- W at the Σ11 (113)[1-10] STGB in fcc Rh, substituting for Rh, 8.35 solute atoms per nm²: r²SCAN + Landauer transport (remark: this method missed its lab check on pure metals' clean boundaries; the solute hardly binds there; the solute's site lies off the boundary plane; may not be converged) RA_doped − RA_clean 0.555 fΩ m², specific resistance 0.749 fΩ m², average electron reflection coefficient 63.8 %, Landauer conductance per unit cross-sectional area 0.8521 ×10¹⁵ S/m²
- Cu-doped (11-23)[1-100] symmetric tilt grain boundary in hcp Ru, substituting for Ru, 1.21 solute atoms per nm²: PBEsol + Landauer transport (remark: the same calculation in r2SCAN missed its lab check on pure metals' clean boundaries; may not be converged) RA_doped − RA_clean 0 fΩ m², specific resistance 0.647 fΩ m², average electron reflection coefficient 52.8 %, Landauer conductance per unit cross-sectional area 0.8161 ×10¹⁵ S/m²
- F at the Σ11 (113)[1-10] STGB in fcc Ir, substituting for Ir, 1.17 solute atoms per nm²: PBEsol + spin-orbit coupling + Landauer transport (remark: the same calculation in r2SCAN missed its lab check on pure metals' clean boundaries; may not be converged) RA_doped − RA_clean 0.073 fΩ m², specific resistance 0.405 fΩ m², average electron reflection coefficient 44.0 %, Landauer conductance per unit cross-sectional area 1.087 ×10¹⁵ S/m²
- interstitial C at the Σ7 (321)[-111] symmetric tilt grain boundary in CsCl-type NiAl, 3.26 solute atoms per nm²: r²SCAN + Landauer transport (remark: this method missed its lab check on pure metals' clean boundaries; may not be converged) RA_doped − RA_clean 0.103 fΩ m², specific resistance 0.842 fΩ m², average electron reflection coefficient 46.9 %, Landauer conductance per unit cross-sectional area 0.5565 ×10¹⁵ S/m²
- N at the Σ3 (111)[1-10] STGB of Mo (bcc), interstitial, 2.91 solute atoms per nm²: LAK + Landauer transport (remark: the same calculation in r2SCAN missed its lab check on pure metals' clean boundaries) RA_doped − RA_clean 0.041 fΩ m², specific resistance 0.846 fΩ m², average electron reflection coefficient 49.6 %, Landauer conductance per unit cross-sectional area 0.5864 ×10¹⁵ S/m²
- Al solute at the Cu Σ5(310)[001] STGB (fcc), substituting for Cu, 1.24 solute atoms per nm²: LAK + Landauer transport (remark: the same calculation in r2SCAN missed its lab check on pure metals' clean boundaries; may not be converged) RA_doped − RA_clean -0.014 fΩ m², specific resistance 0.142 fΩ m², average electron reflection coefficient 14.0 %, Landauer conductance per unit cross-sectional area 0.9825 ×10¹⁵ S/m²